[HISS] near-interface Al-O bond (regular, non-defective) in the Al2SiO5/GaN(0001) stack, 1.4 Å into the amorphous Al2SiO5 from interface 1, the Ga face, (0001), of GaN against Al2SiO5, total charge 0, reaction: Al-O + H2 → Al-H + H-O (remark: one path at one site in one model; the bonds that change differ from those named; not checked against measurements): ETS − EIS = 2.75 eV, reverse barrier = 0.72 eV, energy difference between final and initial states, E_f − Ei = 2.03 eV
[r2SCAN] near-interface V_O, SiO2 on the polar faces of GaN, 3.0 Å into the amorphous SiO2 from interface 1, the Ga face, (0001), of GaN against SiO2, total charge 0, reaction: Si-Si + H2O → Si-OH + H-Si (remark: one path at one site in one model; may include a change elsewhere in the stack; not checked against measurements): ETS − EIS = 1.00 eV, reverse barrier = 1.81 eV, energy difference between final and initial states, E_f − Ei = -0.81 eV
[r²SCAN+rVV10] O vacancy near the interface of SiO2 on Si0.75Ge0.25(001) strained to Si, 5.7 Å into the amorphous SiO2 from interface 1, total charge 0, reaction: Si-Si + HCl → Si-Cl + H-Si (remark: one path at one site in one model; an end point may not be fully relaxed; may include a change elsewhere in the stack; more than one step, with one saddle converged; the reactants have a lower arrangement; not checked against measurements): ETS − EIS = 1.33 eV
[HISS] V_O near the a-Al2O3/a-SiO2 interface, 2.6 Å into the amorphous Al2O3 from interface 1, total charge +2, reaction: H in the O vacancy + H on a nearby anion → the vacancy + H2 (remark: one path at one site in one model; the H2 is bound to the site; not checked against measurements): ETS − EIS = 0.44 eV, reverse barrier = 0.13 eV, energy difference between final and initial states, E_f − Ei = 0.31 eV
[HISS] near-interface Si-O bond (regular, non-defective) in SiO2 on polar-face Al0.25Ga0.75N, 1.4 Å into the amorphous SiO2 from interface 2, the N face, (000-1), of Al0.25Ga0.75N against SiO2, total charge 0, reaction: Si-O + H2 → Si-H + H-O (remark: one path at one site in one model; the bonds that change differ from those named; the reactants have a lower arrangement; not checked against measurements): ETS − EIS = 2.96 eV
[HSE06] Ga dangling bond back-bonded to three As atoms near the Al2O3/In0.5Ga0.5As(110) interface, 0.8 Å into the In0.5Ga0.5As from interface 2, the lower (110) face of In0.5Ga0.5As against Al2O3, total charge +1, reaction: Ga-H + H in a bond of the channel → bare Ga + H2 (remark: one path at one site in one model; the bonds that change differ from those named; not checked against measurements): ETS − EIS = 0.93 eV, reverse barrier = 1.20 eV, energy difference between final and initial states, E_f − Ei = -0.27 eV
[HSE06] an O vacancy near the interface of nitrided SiO2 on the polar faces of 4H-SiC, 2.3 Å into the amorphous SiO2 from interface 1, the Si face, (0001), of 4H-SiC against nitrided SiO2, total charge 0, reaction: among the atoms of Si-Si + HF, a step that breaks Si-Si and F-H and forms Si-H, Si-H and Si-F (remark: one path at one site in one model; a more direct path may be much lower; not checked against measurements): ETS − EIS = 1.55 eV, reverse barrier = 1.35 eV
[r2SCAN] O vacancy near the interface of La-doped HfO2/SiO2 on Si(001), 1.0 Å into the amorphous HfO2 from interface 2, the first interface of SiO2 with HfO2, total charge 0, reaction: the O vacancy + H2 → 2 H on its cations (remark: one path at one site in one model; not checked against measurements): ETS − EIS = 0.44 eV, reverse barrier = 1.09 eV, energy difference between final and initial states, E_f − Ei = -0.64 eV
[RPBE] an O vacancy near the interface of GeO2 on Ge(001) (model 2), 1.5 Å into the Ge from interface 1, total charge 0, reaction: Ge-Ge + H2 → Ge-H + H-Ge (remark: one path at one site in one model; not checked against measurements): ETS − EIS = 2.45 eV
[HISS] V_O near the a-ZrO2/a-Al2O3 interface, 0.1 Å into the amorphous Al2O3 from interface 1, total charge +2, reaction: H in the O vacancy + H on a nearby anion → the vacancy + H2 (remark: one path at one site in one model; may include a change elsewhere in the stack; not checked against measurements): ETS − EIS = 0.41 eV
[HSE06] O vacancy near the SiO2/Si(001) interface (model 2), 1.4 Å into the Si from interface 1, total charge 0, reaction: Si-Si + H2S → Si-SH + H-Si (remark: one path at one site in one model; may include a change elsewhere in the stack; not checked against measurements): ETS − EIS = 1.19 eV, reverse barrier = 1.74 eV, energy difference between final and initial states, E_f − Ei = -0.55 eV
[HISS] Si dangling bond back-bonded to two Si and one O near the HfO2/Si(001) interface, 0.4 Å into the Si from interface 1, the upper (001) face of Si against HfO2, total charge 0, reaction: Si-H + H2O → Si-OH + H2 (remark: one path at one site in one model; the reactants have a lower arrangement; the start differs between HSE06 and r2SCAN; not checked against measurements): ETS − EIS = 1.67 eV, energy difference between final and initial states, E_f − Ei = -0.50 eV
[r2SCAN] vacant N site near the boundary between Al2O3 and GaN(0001), 6.1 Å into the GaN from interface 2, the N face, (000-1), of GaN against Al2O3, total charge +2, reaction: H in the N vacancy → the vacancy + H on a nearby anion (remark: one path at one site in one model; not checked against measurements): ETS − EIS = 2.29 eV
[HISS] Si dangling bond (Si₂Ge back-bonds) near the interface of HfO2/SiO2 with Si0.75Ge0.25(001) strained to the Si lattice, 0.4 Å into the Si0.75Ge0.25 from interface 1, the upper (001) face of Si0.75Ge0.25 against SiO2, total charge -1, reaction: Si-H + H in a bond of the channel → bare Si + H2 (remark: one path at one site in one model; the bonds that change differ from those named; the same calculation in HSE06 missed its lab check): ETS − EIS = 1.27 eV, reverse barrier = 1.44 eV, energy difference between final and initial states, E_f − Ei = -0.17 eV
[HISS] an N dangling bond (backed by two Si) near the interface of Si3N4 on Si(001), 0.0 Å into the Si from interface 2, total charge -1, reaction: N-H + H in a bond of the channel → bare N + H2 (remark: one path at one site in one model; the bonds that change differ from those named; not checked against measurements): ETS − EIS = 1.35 eV
[r2SCAN] O3≡Si• dangling bond near the SiO2/Si0.5Ge0.5(001) interface, with the Si0.5Ge0.5 pseudomorphically strained to Si, 3.6 Å into the amorphous SiO2 from interface 2, total charge 0, reaction: Si-F + H2O → Si-OH + HF (remark: one path at one site in one model; not checked against measurements): ETS − EIS = 1.27 eV
[r2SCAN] vacant oxygen site near the boundary between the Al2O3 overlayer and indium-terminated InP(001), 0.1 Å into the amorphous Al2O3 from interface 1, the upper cation-terminated (001) face of InP against Al2O3, total charge +2, reaction: H in the O vacancy + H on a nearby anion → the vacancy + H2 (remark: one path at one site in one model; the reactants have a lower arrangement; not checked against measurements): ETS − EIS = 2.36 eV, energy difference between final and initial states, E_f − Ei = 1.51 eV
[HSE06] missing O atom near the interface of a HfO2 film on Ge(001), 0.4 Å into the amorphous HfO2 from interface 1, the upper (001) face of Ge against HfO2, total charge +2, reaction: H in the O vacancy + H on a nearby anion → the vacancy + H2 (remark: one path at one site in one model; not checked against measurements): ETS − EIS = 1.63 eV
[r2SCAN] missing O atom near the interface of noncrystalline Al2O3 with the β-Ga2O3(-201) surface, 6.0 Å into the β-Ga2O3 from interface 1, total charge +2, reaction: H in the O vacancy + H on a nearby anion → the vacancy + H2 (remark: one path at one site in one model; not checked against measurements): ETS − EIS = 1.14 eV, reverse barrier = 0.56 eV, energy difference between final and initial states, E_f − Ei = 0.58 eV
[RPBE] an N dangling bond (backed by two Al and one Ga) near the interface of Si3N4 on the polar faces of Al0.25Ga0.75N, 0.8 Å into the Al0.25Ga0.75N from interface 2, the N face, (000-1), of Al0.25Ga0.75N against Si3N4, total charge 0, reaction: N-H → bare N + H on a nearby anion (remark: one path at one site in one model; not checked against measurements): ETS − EIS = 0.63 eV, reverse barrier = 0.55 eV, energy difference between final and initial states, E_f − Ei = 0.08 eV
[HSE06] an O vacancy near the interface of Si4O5N2 on Si(001), 1.3 Å into the Si from interface 2, total charge +1, reaction: Si-H-Si → Si-Si + H on a nearby anion (remark: one path at one site in one model; not checked against measurements): ETS − EIS = 1.39 eV
[HISS] threefold-coordinated In atom (two As neighbors, one O neighbor, one dangling bond) near the HfO2/In-terminated InAs(001) interface, 0.3 Å into the InAs from interface 1, the upper cation-terminated (001) face of InAs against HfO2, total charge 0, reaction: among the atoms of In• + HF, a step that breaks As-In and F-H and forms As-H (remark: one path at one site in one model; a more direct path may be much lower; the start was held apart, and is no minimum; the path dips below its start; not checked against measurements): ETS − EIS = 0.46 eV
[HSE06] V_O near the orthorhombic Hf0.5Zr0.5O2(100)/amorphous SiO2 interface, 5.0 Å into the amorphous SiO2 from interface 1, total charge 0, reaction: Si-Si + HF → Si-F + H-Si (remark: one path at one site in one model; may include a change elsewhere in the stack; not checked against measurements): ETS − EIS = 1.44 eV, reverse barrier = 2.98 eV, energy difference between final and initial states, E_f − Ei = -1.54 eV
[HISS] intact Al–O bond near the interface of non-crystalline Al2O3 on a monolayer of MoS2, 2.1 Å into the amorphous Al2O3 from interface 1, total charge 0, reaction: Al-O + H2 → Al-H + H-O (remark: one path at one site in one model; may include a change elsewhere in the stack; not checked against measurements): ETS − EIS = 1.72 eV